Cs2PdI6(100) (space group I4/mmm, No. 139), 17.7 Å thick
functional: DFT-LDA
conduction band minimum below the vacuum level: 5.59 eV

2H-SiC(10-10) (space group P63mc, No. 186), slab thickness 13.4 Å, H-passivated
functional: rSCAN
conduction band minimum below the vacuum level: 2.14 eV

SnGeBi4Te8 (space group C2/m, No. 12), two-dimensional structure, 1L nanosheet
functional: PBE0@PBE
conduction band minimum below the vacuum level: 3.85 eV

InSbTe3 (space group R3m), sheet, 1 layer
functional: PBEsol+D3(BJ)
remark: doubtful
conduction band minimum below the vacuum level: 4.97 eV

ZrSiC2(11-20) (space group R3m, No. 160), 8.2 Å thick
functional: GGA-PBEsol
conduction band minimum below the vacuum level: 3.00 eV

rutile SnO2(100), 9.7 Å thick
functional: r²SCAN+D3(BJ)
conduction band minimum below the vacuum level: 6.19 eV
measured: SnO2 (P42/mnm): electron affinity 4.8 eV

Ag2O, (111) film, about 11 Å thick, with S for the outermost O
functional: HSE06+D3(BJ)
conduction band minimum below the vacuum level: 4.19 eV

Sb2Te3 (space group R-3m), sheet, 1 layer
functional: LAK
conduction band minimum below the vacuum level: 3.86 eV

orthorhombic AgInS2(010), 16.3 Å thick
functional: WC
conduction band minimum below the vacuum level: 4.93 eV

AgScS2(11-20) (space group R3m, No. 160), 3.8 Å thick
functional: HSE
conduction band minimum below the vacuum level: 3.39 eV

CdI2, two-dimensional structure, in-plane strain εxx = εyy = +1%
functional: r²SCAN
conduction band minimum below the vacuum level: 3.75 eV

Li2SnN2(10-11) (space group P-3m1, No. 164), 5.0 Å thick
functional: HSE06@PBE
conduction band minimum below the vacuum level: 1.82 eV

Ta2O5(010) (space group Cmmm, No. 65), 6.5 Å thick
functional: GGA-PBEsol
conduction band minimum below the vacuum level: 3.79 eV
measured: Ta2O5 (phase not stated): electron affinity 3.2 eV

Sc2GaN3(10-10) (space group P-3m1, No. 164), 10.8 Å thick
functional: RPBE
conduction band minimum below the vacuum level: 3.02 eV

AuPS4(100) (space group I-4, No. 82), 9.8 Å thick
functional: vdW-DF-cx
conduction band minimum below the vacuum level: 5.31 eV

Tl2ClBr(11-20) (space group R-3m, No. 166), 9.1 Å thick
functional: GGA-PBEsol
conduction band minimum below the vacuum level: 2.69 eV

MoO3-II (space group P21/m, No. 11), two-dimensional structure, 1L nanosheet
functional: vdW-DF-cx
conduction band minimum below the vacuum level: 6.89 eV
measured: MoO3 (Pnma): electron affinity 6.4 eV

ZnTe (space group F-43m), (110) surface, 13.1 Å film
functional: HSE06@PBE
conduction band minimum below the vacuum level: 3.36 eV
measured: ZnTe (F-43m): electron affinity 3.5 eV (approximate value)

Sb2SSeTe (space group P21/m, No. 11), two-dimensional structure, 1L nanosheet
functional: PBEsol+D3(BJ)
conduction band minimum below the vacuum level: 4.54 eV

BiInSe3 (space group C2/m, No. 12), two-dimensional structure, 1L nanosheet
functional: HSE06@PBE
conduction band minimum below the vacuum level: 4.90 eV

In2SeS (space group R3m, No. 160), two-dimensional structure, 3L
functional: PBE+rVV10L
remark: doubtful
conduction band minimum below the vacuum level: 4.58 eV

GaAl4P4As(11-20) (space group R3m, No. 160), 3.9 Å thick
functional: AM05
conduction band minimum below the vacuum level: 3.52 eV

InGa4As5 (space group Imm2), (100) surface, 6.2 Å film
functional: GGA-PBE
conduction band minimum below the vacuum level: 4.58 eV

InTe (space group P63/mmc), sheet, 3 layers
functional: DFT-LDA
conduction band minimum below the vacuum level: 4.41 eV